First-principles data

r2SCAN+rVV10 run on AgP15 (space group No. 2), temperature: 600 K finished: median free path (heat carriers) = 9.1 nm, median speed (heat carriers) = 2.7 km/s, median lifetime (heat carriers) = 2.9 ps
r2SCAN+rVV10 run on La4N2S3 (space group C2/m), at 600 K finished: median free path (heat carriers) = 22 nm, median speed (heat carriers) = 2.3 km/s, median lifetime (heat carriers) = 8.9 ps
r2SCAN meta-GGA run on alpha-WC, temperature: 300 K finished: median free path (heat carriers) = 530 nm, median speed (heat carriers) = 3.3 km/s, median lifetime (heat carriers) = 110 ps
r2SCAN meta-GGA run on AgZnRhF6 (space group No. 163), temperature: 300 K finished: median free path (heat carriers) = 7.3 nm, median speed (heat carriers) = 1.7 km/s, median lifetime (heat carriers) = 4.2 ps
r2SCAN meta-GGA run on HoPdBi (space group F-43m), at 300 K finished: median free path (heat carriers) = 36 nm, median speed (heat carriers) = 1.8 km/s, median lifetime (heat carriers) = 15 ps
r2SCAN meta-GGA run on NaP4N7 (space group No. 15), temperature: 600 K finished: median free path (heat carriers) = 31 nm, median speed (heat carriers) = 4.6 km/s, median lifetime (heat carriers) = 6.1 ps
r2SCAN meta-GGA run on NZP-type CsHf2(PO4)3, temperature: 600 K finished: median free path (heat carriers) = 5.4 nm, median speed (heat carriers) = 2.6 km/s, median lifetime (heat carriers) = 2.6 ps
r2SCAN+rVV10 run on RbLiLa2Se4 (space group No. 63), temperature: 300 K finished: median free path (heat carriers) = 22 nm, median speed (heat carriers) = 1.7 km/s, median lifetime (heat carriers) = 11 ps
r2SCAN meta-GGA run on YSF (space group No. 166), temperature: 600 K finished: median free path (heat carriers) = 12 nm, median speed (heat carriers) = 2.9 km/s, median lifetime (heat carriers) = 3.5 ps
r2SCAN meta-GGA run on ScAlCO (space group R-3m), at 300 K finished: median free path (heat carriers) = 64 nm, median speed (heat carriers) = 5.3 km/s, median lifetime (heat carriers) = 13 ps
r2SCAN meta-GGA run on Mg6Sn2Ge (space group No. 71), temperature: 300 K finished: median free path (heat carriers) = 49 nm, median speed (heat carriers) = 2.6 km/s, median lifetime (heat carriers) = 16 ps
r2SCAN meta-GGA run on RhF4 (space group No. 43), temperature: 600 K finished: median free path (heat carriers) = 16 nm, median speed (heat carriers) = 2.3 km/s, median lifetime (heat carriers) = 6.1 ps